rhombohedral Be2Zn5S4Se3 (R3m, no. 160); B3LYP; theoretical electronic band gap 3.2 eV
hexagonal Mg2In (P-62m, no. 189), on the lattice of Mg2Ge; hybrid DFT (HSE06); theoretical electronic band gap 0.0 eV [expt.: unstrained Mg2In (P-62m): band gap 0 eV (a metal, no gap)]
monoclinic ordered AgIn0.5Ga0.5SeTe (C2, no. 5), +3% biaxial strain in the (001) plane; DFT-LDA (remark: doubtful: the gap is so narrow that the bands may be crossed or inverted); theoretical electronic band gap 0.0 eV
orthorhombic CaMg2S3 (Immm, no. 71); HSEsol; theoretical electronic band gap 4.0 eV
tetragonal TaV4 (I4/m, no. 87); DFT (PBEsol); theoretical electronic band gap 0.0 eV
hexagonal TiWCAs (P-6m2, no. 187); DFT-LDA; theoretical electronic band gap 0.0 eV
MgLaRh4 (F-43m); r2SCAN+rVV10; theoretical electronic band gap 0.0 eV
tetragonal Mg5O2Te3 (I-4m2, no. 119); DFT (r2SCAN); theoretical electronic band gap 1.8 eV